## amorphous HfO2 with 6.7 OH per nm², (cyclopentadienyl)tris(dimethylamido)hafnium adsorbed on a full inhibitor layer of CF3COOH (bound by CF3COOH + OH* → C2O2F3* + H2O; 4.2 per nm²), 1.19 nm² cell, gas at 10 Pa
transition-state theory on HSE06-D3(BJ)//r²SCAN+rVV10 results
remark: not checked against measurements; one patch of a glass that a learned potential made; with estimated vibrations
base-10 logarithm of the equilibrium fractional coverage of the intact adsorbate at 250 °C, without reactions: -10.3

## elementary step CH3C(C)CHCCH3* + O* → CH3C(C)CHCCH2* + OH* on Ru(0001)
RPBE//rev-vdW-DF2 results
remark: not checked against measurements
Δ_rE for separately adsorbed species: 0.47 eV

## gaseous Mo(O)H2, name: dihydridooxomolybdenum
ωB97M-V//ωB97X-D3(BJ) results
ground-state spin multiplicity (2S + 1): 3

## amorphous In-Ga oxide (In:Ga = 1:1), O atom (bonded to 3 Ga; 2.66 Å from the defect) at an O vacancy (charge +2; the missing O was bonded to 2 In and 1 Ga; nearest metals In at 2.2 Å, In at 2.4 Å, Ga at 2.8 Å, Ga at 3.1 Å and Ga at 3.4 Å)
HSE06 on r²SCAN geometries results
remark: such values missed their lab check; a learned potential made the glass; includes a lasting rearrangement of the glass
C_Q (e²qQ/h) of ¹⁷O: 4.70 MHz

## complex of fluorine with a Ge dangling bond (back-bonded to 2 Ge + 1 O) in the near-interface region of SiO2 on Ge(001), located in Ge, interface 1 at a distance of 0.6 Å
HSE06 results
remark: one site in one model
net spin moment of the cell at charge 0: 0.00 μ_B
nearest-neighbour distance of the F atom (F–Ge), q = 0: 1.759 Å
IAO partial charge on F (charge state 0): -0.54 e

## gaseous Al(SiH3)Cl, name: chloro(silyl)aluminium
ωB97X-D3(BJ) results
Hirshfeld charge on Al: 0.29 e
net charge on the silyl ligand from Hirshfeld analysis: -0.07 e
Hirshfeld charge on Cl: -0.23 e
Hirshfeld spin density on Al: 0.72
Hirshfeld spin population of the silyl group: 0.21
Hirshfeld spin density on Cl: 0.07

## non-crystalline SiO2 with 4.1 surface OH groups per square nanometer, reaction O-[C3H9Si]* + AlEt3 → O-AlEt2* + [C3H9Si]Et (AlEt3 = triethylaluminium) at a full inhibitor layer of (dimethylamino)trimethylsilane (bound by SiMe3(NMe2) + H* → SiC3H9* + C2H7N; 2.8 per nm²), slab cell with a surface area of 1.45 nm²
HSE06-D3(BJ)//r²SCAN+rVV10 results
remark: not checked against measurements; one patch of a glass that a learned potential made; the slab has a lower form
transition-state level, with the zero of energy at the separated reactants: 1.29 eV
surface reaction barrier starting from the adsorbed state: 2.05 eV
ΔE_rxn (separated reactants → adsorbed products): -1.88 eV
overall energy change of reaction from isolated reactants to isolated products: -1.31 eV

## Sc in place of Al paired with a vacancy of N at the 180° domain wall on (21-30) in wurtzite AlN, an IDB* with a kink every 2½ cells, whose step moves those kinks, charge +1, defect at (0.333, 0.667, 0) and (0.333, 0.667, 0.5) of the non-polar parent's cell, one defect per 82 Å² of wall
PBEsol on r²SCAN+rVV10 geometries results
remark: not checked against measurements
total barrier to moving the same area of domain wall with no defect present: 0.940 eV

## wurtzite BeO in P6_3mc, no. 186, Hf-for-Be substitution, q = +2
HSE06 results
remark: rough, as a distortion around the defect is nearly unstable
radial force constant k_r between Hf and each of its 3 nearest O neighbours: 26.4 eV/Å²
spring constant along the line from hafnium to the 4th closest oxygen atom: 20.5 eV/Å²

## gas-phase reaction SeH(NHtBu) → Se + tBuNH2
PBE0-D3(BJ) results
remark: not checked against measurements
298 K reaction enthalpy: 123.5 kJ/mol
reaction entropy change at 298 K, 1 bar: 125 J/(mol K)

## Cu2O(100) surface bearing 5.6 bridging OH groups per nm², representing the native oxide of copper, reaction O-H* + Ru(tmm)(CO)3 → O-Ru(CO)3(tmm·H)* (Ru(tmm)(CO)3 = tricarbonyl(trimethylenemethane)ruthenium) at a full inhibitor layer of ethanol (bound by EtOH + OH* → C2H5O* + H2O; 5.6 per nm²), less one molecule per cell,, 10 Pa gas pressure, 1.43 nm² cell
transition-state theory on rev-vdW-DF2//r²SCAN+rVV10 results
remark: not checked against measurements; the product can fall back, so it assumes a further step that takes 1 s; with estimated vibrations
log10 of the net rate per site in s⁻¹ at 150 °C, ignoring competing reactions: -26.9
log10 of the net rate per site in s⁻¹ at 250 °C, ignoring competing reactions: -24.4
log10 of the net rate per site in s⁻¹ at 350 °C, ignoring competing reactions: -22.7

## amorphous Ga-Zn-O with Ga:Zn = 2:1, Ga atom (neighbours O at 1.81, 1.84, 1.86 and 1.87 Å; nearest metal Zn at 2.78 Å; 5.83 Å from the defect) at an O vacancy holding one H (charge 0; as H on metal; the missing O was bonded to 2 Ga and 1 Zn; nearest metals Zn at 1.9 Å, Ga at 2.0 Å, Ga at 2.5 Å, Ga at 2.7 Å and Ga at 3.2 Å)
r2SCAN results
remark: not checked against measurements; a learned potential made the glass; this method's Ga and In couplings were 30 to 70% too small in two measured radicals; the isotropic part lacks core polarization; this form is never the stable one in HSE06
⁶⁹Ga isotropic hyperfine coupling constant: 61.8 MHz
⁶⁹Ga hyperfine tensor eigenvalue closest to zero: 58.9 MHz
⁶⁹Ga hyperfine principal value (intermediate in magnitude): 59.1 MHz
largest-magnitude principal component of the gallium-69 hyperfine interaction: 67.3 MHz